Simulation summary

Ga2CdTe2Se2 (space group C2, #5)
functional: r2SCAN+rVV10
E_f: -0.58 eV/atom

GaIn2F6 (space group C2/m, #12)
functional: r2SCAN meta-GGA
E_f: -2.53 eV/atom

Ta2Ac3O2N5 (space group I4/mmm, #139)
functional: r2SCAN meta-GGA
E_f: -2.12 eV/atom

Al4HgO7 (space group C2/c, #15)
functional: r2SCAN meta-GGA
E_f: -2.76 eV/atom

Zn2Au8Sb (space group C2/m, #12)
functional: r2SCAN meta-GGA
E_f: -0.06 eV/atom

VTiCAs (space group P-3m1, #164)
functional: r2SCAN meta-GGA
E_f: -0.84 eV/atom

Al4Ag3Sr2Si (space group P-4m2, #115)
functional: r2SCAN meta-GGA
E_f: -0.26 eV/atom

CaCo2P2O8 (space group C2/c, #15)
functional: r2SCAN+U
E_f: -2.44 eV/atom

Ga2Zn2Ba (space group I4/mmm, #139)
functional: r2SCAN meta-GGA
E_f: -0.36 eV/atom

YCr3Fe9 (space group Imm2)
functional: r2SCAN meta-GGA
E_f: 0.09 eV/atom

Ti2NiPt2CuAl2 (space group P-4m2)
functional: r2SCAN meta-GGA
E_f: -0.80 eV/atom

ZnYCsO3 (space group Cmcm, #63)
functional: r2SCAN meta-GGA
E_f: -2.46 eV/atom